First-principles data

When an isolated pair of neutral Ag and Re atoms (lowest electronic state found, relative to the separate atoms) is calculated with scalar-relativistic MP2 (remark: not checked against measurements; lacks spin-orbit coupling, which matters here), the interaction energy ΔE_int at 1.1 Å is 161.2 eV, the interaction energy ΔE_int at 1.2 Å is 102.6 eV, the interaction energy ΔE_int at 1.3 Å is 66.02 eV, the interaction energy ΔE_int at 1.4 Å is 43.08 eV, the interaction energy ΔE_int at 1.5 Å is 28.33 eV and the interaction energy ΔE_int at 1.6 Å is 18.66 eV.

When the Si–K pair (neutral atoms, isolated) (lowest-energy state found, with respect to the isolated atoms) is calculated with scalar-relativistic CCSD(T) (remark: not checked against measurements), the interaction energy ΔE_int at 0.45 Å is 885.2 eV, the interaction energy ΔE_int at 0.5 Å is 658.1 eV, the interaction energy ΔE_int at 0.6 Å is 392.5 eV, the interaction energy ΔE_int at 0.7 Å is 254.9 eV, the interaction energy ΔE_int at 0.8 Å is 175.8 eV and the interaction energy ΔE_int at 0.9 Å is 122.9 eV.

When the Ta–Bi pair (neutral atoms, isolated) (lowest-energy state found, with respect to the isolated atoms) is calculated with scalar-relativistic Hartree-Fock (remark: not checked against measurements; lacks spin-orbit coupling, which matters here), the interaction energy ΔE_int at 2 Å is 6.615 eV, the interaction energy ΔE_int at 2.2 Å is 2.368 eV and the interaction energy ΔE_int at 2.4 Å is 0.465 eV.

When the Sc–Re pair (neutral atoms, isolated) (lowest-energy state found, with respect to the isolated atoms) is calculated with scalar-relativistic CCSD(T) (remark: not checked against measurements; lacks spin-orbit coupling, which matters here; less sure, as one determinant describes the pair poorly), the interaction energy ΔE_int at 1.8 Å is 0.295 eV.

When the Ar–Pb pair (neutral atoms, isolated) (lowest-energy state found, with respect to the isolated atoms) is calculated with scalar-relativistic Hartree-Fock (remark: not checked against measurements), the interaction energy ΔE_int at 0.7 Å is 718.2 eV, the interaction energy ΔE_int at 0.8 Å is 439.7 eV and the interaction energy ΔE_int at 0.9 Å is 280.5 eV.

When the Te–Cs pair (neutral atoms, isolated) (lowest-energy state found, with respect to the isolated atoms) is calculated with scalar-relativistic CCSD(T) (remark: not checked against measurements), the interaction energy ΔE_int at 0.8 Å is 811.9 eV, the interaction energy ΔE_int at 0.9 Å is 522.5 eV, the interaction energy ΔE_int at 1 Å is 341.4 eV, the interaction energy ΔE_int at 1.1 Å is 230.0 eV, the interaction energy ΔE_int at 1.2 Å is 158.9 eV and the interaction energy ΔE_int at 1.3 Å is 111.9 eV.

We ran scalar-relativistic PBE0 on an isolated pair of neutral Ca and Tl atoms (lowest electronic state found, relative to the separate atoms) (remark: not checked against measurements; lacks spin-orbit coupling, which matters here) and found that its interaction energy ΔE_int at 1 Å is 182.0 eV, its interaction energy ΔE_int at 1.1 Å is 121.8 eV, its interaction energy ΔE_int at 1.2 Å is 82.97 eV, its interaction energy ΔE_int at 1.3 Å is 57.34 eV, its interaction energy ΔE_int at 1.4 Å is 40.03 eV and its interaction energy ΔE_int at 1.5 Å is 28.06 eV.

When the B–Pb pair (neutral atoms, isolated) (lowest-energy state found, with respect to the isolated atoms) is calculated with scalar-relativistic MP2 (remark: not checked against measurements; lacks spin-orbit coupling, which matters here), the interaction energy ΔE_int at 0.8 Å is 142.5 eV, the interaction energy ΔE_int at 0.9 Å is 88.79 eV, the interaction energy ΔE_int at 1 Å is 56.50 eV, the interaction energy ΔE_int at 1.1 Å is 36.28 eV, the interaction energy ΔE_int at 1.2 Å is 23.15 eV and the interaction energy ΔE_int at 1.3 Å is 14.51 eV.

We ran scalar-relativistic ωB97M-V on an isolated pair of neutral Ar and Au atoms (lowest electronic state found, relative to the separate atoms) (remark: not checked against measurements) and found that its interaction energy ΔE_int at 0.3 Å is 8229.2 eV, its interaction energy ΔE_int at 0.35 Å is 5538.3 eV, its interaction energy ΔE_int at 0.4 Å is 3838.0 eV, its interaction energy ΔE_int at 0.45 Å is 2717.8 eV, its interaction energy ΔE_int at 0.5 Å is 1971.6 eV and its interaction energy ΔE_int at 0.6 Å is 1109.5 eV.

We ran scalar-relativistic LDA on the Sc–Bi pair (neutral atoms, isolated) (lowest-energy state found, with respect to the isolated atoms) (remark: not checked against measurements; lacks spin-orbit coupling, which matters here) and found that its interaction energy ΔE_int at 1.8 Å is 6.093 eV, its interaction energy ΔE_int at 2 Å is 0.434 eV, its interaction energy ΔE_int at 2.2 Å is -2.186 eV and its interaction energy ΔE_int at 2.4 Å is -3.144 eV.

We ran scalar-relativistic CCSD(T) on an isolated pair of neutral B and Xe atoms (lowest electronic state found, relative to the separate atoms) (remark: not checked against measurements) and found that its interaction energy ΔE_int at 1.2 Å is 31.80 eV, its interaction energy ΔE_int at 1.3 Å is 21.53 eV, its interaction energy ΔE_int at 1.4 Å is 14.61 eV, its interaction energy ΔE_int at 1.5 Å is 9.989 eV, its interaction energy ΔE_int at 1.6 Å is 6.903 eV and its interaction energy ΔE_int at 1.8 Å is 3.438 eV.

We ran scalar-relativistic LDA on the Be–Pt pair (neutral atoms, isolated) (lowest-energy state found, with respect to the isolated atoms) (remark: not checked against measurements) and found that its interaction energy ΔE_int at 0.15 Å is 9049.6 eV, its interaction energy ΔE_int at 0.2 Å is 4994.0 eV, its interaction energy ΔE_int at 0.25 Å is 3056.9 eV, its interaction energy ΔE_int at 0.3 Å is 2006.2 eV, its interaction energy ΔE_int at 0.35 Å is 1366.8 eV and its interaction energy ΔE_int at 0.4 Å is 953.5 eV.